DFT results

Task: estimate the HSE06 result for Ta6Pt7 (No. 166).
Answer: density of states N(E) averaged over approximately EF ± 0.4 eV 0.606 states/eV per atom

Task: estimate the PBEsol result for Zr4Ag3Pt5Sn4 (No. 215).
Answer: density of states N(E) averaged over approximately EF ± 0.4 eV 0.407 states/eV per atom

Task: estimate the optB86b-vdW result for Ba4BiO6 (R-3c).
Answer: density of states N(E) averaged over approximately EF ± 0.4 eV 0.235 states/eV per atom

Q: What does WC give for Ti3W3Al2C4 (No. 156) (ε_[0001] = +0.8%, uniaxial)?
A: The density of states N(E) averaged over approximately EF ± 0.4 eV is 0.392 states/eV per atom.

Task: estimate the PBEsol result for K2CoTe2 (No. 72) (alternating spin-up and spin-down (010) planes).
Answer: density of states N(E) averaged over approximately EF ± 0.4 eV 0.756 states/eV per atom, maximum site-projected spin moment 1.959 μ_B and ΔE vs. the FM-initialized calculation -17.08 meV per Co atom

Q: What does HSE06 give for Ni3Pd (No. 139) (spin-restricted)?
A: The density of states N(E) averaged over approximately EF ± 0.4 eV is 0.983 states/eV per atom and the total energy relative to the FM-initialised calculation is 548.2 meV per Ni atom.

Task: estimate the PBEsol result for BaSrAg2PSb (Imm2).
Answer: density of states N(E) averaged over approximately EF ± 0.4 eV 0.203 states/eV per atom

Task: estimate the r2SCAN result for NiFe6Ge6 (No. 71).
Answer: density of states N(E) averaged over approximately EF ± 0.4 eV 0.499 states/eV per atom, spin polarization around the Fermi energy -38.53 % and maximum site-projected spin moment 2.417 μ_B

Task: estimate the MS0 result for GeIn4STe6 (P-3m1) (-3% biaxial strain in the (0001) plane).
Answer: density of states N(E) averaged over approximately EF ± 0.4 eV 0.304 states/eV per atom

Q: What does PBEsol give for CoNi7B4 (No. 38) (ε_[001] = +2%, uniaxial)?
A: The density of states N(E) averaged over approximately EF ± 0.4 eV is 0.740 states/eV per atom, the spin polarization around the Fermi energy is -5.86 %, the maximum site-projected spin moment is 0.403 μ_B, the total energy per atom referenced to zero strain is 3.762 meV per atom and the axial stress under uniaxial loading (tensile positive) is 6.948 GPa.

Q: What does PBEsol give for Co2Ge (No. 62) (FM)?
A: The density of states N(E) averaged over approximately EF ± 0.4 eV is 1.114 states/eV per atom, the spin polarization around the Fermi energy is -14.96 % and the maximum site-projected spin moment is 0.518 μ_B.

Task: estimate the r2SCAN result for Sc3SnO2 (No. 194) (+0.75% [0001]/[1-100] shear strain).
Answer: density of states N(E) averaged over approximately EF ± 0.4 eV 0.460 states/eV per atom, total energy per atom referenced to zero strain 0.217 meV per atom and shear stress 0.638 GPa

Q: What does r2SCAN give for MoNb5Co4Ni2 (No. 44)?
A: The density of states N(E) averaged over approximately EF ± 0.4 eV is 0.768 states/eV per atom, the spin polarization around the Fermi energy is 18.20 % and the maximum site-projected spin moment is 1.358 μ_B.

Task: estimate the TM result for Y5Ti3N8 (No. 166) (C2/m site ordering, fraction of unlike pairs = 50%).
Answer: density of states N(E) averaged over approximately EF ± 0.4 eV 0.277 states/eV per atom

Q: What does r2SCAN give for Li2MgY3S6 (No. 12) (+2.25% [001]/[010] shear strain)?
A: The density of states N(E) averaged over approximately EF ± 0.4 eV is 0.228 states/eV per atom, the total energy per atom referenced to zero strain is 1.175 meV per atom and the shear stress is 0.838 GPa.

Q: What does GAM give for Fe5Pt6Pd (No. 65) (alternating spin-up and spin-down (100) planes)?
A: The density of states N(E) averaged over approximately EF ± 0.4 eV is 1.409 states/eV per atom and the maximum site-projected spin moment is 3.239 μ_B.

Task: estimate the r²SCAN+D3(BJ) result for C6H10Te6 (No. 5) (at 6 GPa).
Answer: density of states N(E) averaged over approximately EF ± 0.4 eV 0.150 states/eV per atom

Task: estimate the r2SCAN result for Au3AgIn3Sn2 (C2221).
Answer: density of states N(E) averaged over approximately EF ± 0.4 eV 0.350 states/eV per atom

Q: What does HSE03 give for CrPt5 (No. 6) (uniaxial [010] strain of +2.4%, laterally clamped)?
A: The density of states N(E) averaged over approximately EF ± 0.4 eV is 0.661 states/eV per atom, the maximum site-projected spin moment is 3.489 μ_B, the total energy per atom referenced to zero strain is 10.50 meV per atom and the axial stress under uniaxial loading (tensile positive) is 8.868 GPa.

Task: estimate the PBEsol result for SnGe5 (No. 11).
Answer: density of states N(E) averaged over approximately EF ± 0.4 eV 0.070 states/eV per atom

Task: estimate the LAK result for Mo3AsP2 (No. 155) (R32 site ordering, fraction of unlike pairs = 67%).
Answer: density of states N(E) averaged over approximately EF ± 0.4 eV 0.388 states/eV per atom

Task: estimate the WC result for SrCaPt6Ga4 (No. 191) (remark: doubtful).
Answer: density of states N(E) averaged over approximately EF ± 0.4 eV 0.241 states/eV per atom

Task: estimate the LDA result for RhCuF6 (No. 12) (C2/m site ordering, fraction of unlike pairs = 100%).
Answer: density of states N(E) averaged over approximately EF ± 0.4 eV 0.729 states/eV per atom, spin polarization around the Fermi energy -70.87 % and maximum site-projected spin moment 0.674 μ_B

Q: What does rev-vdW-DF2 give for FeBi2 (No. 140) (90° spin spiral)?
A: The density of states N(E) averaged over approximately EF ± 0.4 eV is 1.087 states/eV per atom and the maximum site-projected spin moment is 2.254 μ_B.

Task: estimate the HSEsol result for Co2NiIr2Al5 (No. 2).
Answer: density of states N(E) averaged over approximately EF ± 0.4 eV 0.271 states/eV per atom

Task: estimate the PBEsol result for TaCoIrAl5 (P2) (P2 order).
Answer: density of states N(E) averaged over approximately EF ± 0.4 eV 0.525 states/eV per atom and E − E(Pmm2 ordering) 41.78 meV per atom

Task: estimate the rVV10 result for HfNbSe4 (P-3m1).
Answer: density of states N(E) averaged over approximately EF ± 0.4 eV 0.403 states/eV per atom, Hill-averaged shear modulus GH 25.30 GPa, E_Hill 62.43 GPa, C11 113.7 GPa, C12 24.69 GPa and C13 14.00 GPa

Task: estimate the LDA+U result for Ni6SiC2F6 (No. 162).
Answer: density of states N(E) averaged over approximately EF ± 0.4 eV 0.123 states/eV per atom

Q: What does r2SCAN give for CaLa5S8 (No. 82)?
A: The density of states N(E) averaged over approximately EF ± 0.4 eV is 0.544 states/eV per atom, the Hill-averaged shear modulus GH is 34.51 GPa, the E_Hill is 89.29 GPa, the C11 is 129.7 GPa, the C12 is 37.33 GPa and the C13 is 47.14 GPa.

Q: What does OFR2 give for Ge3Pb4C5 (P3m1)?
A: The density of states N(E) averaged over approximately EF ± 0.4 eV is 0.312 states/eV per atom.

Task: estimate the r2SCAN result for NbPt3 (P21/m).
Answer: density of states N(E) averaged over approximately EF ± 0.4 eV 0.475 states/eV per atom

Q: What does PBEsol give for Hf2Ti7C6 (No. 1)?
A: The density of states N(E) averaged over approximately EF ± 0.4 eV is 0.556 states/eV per atom.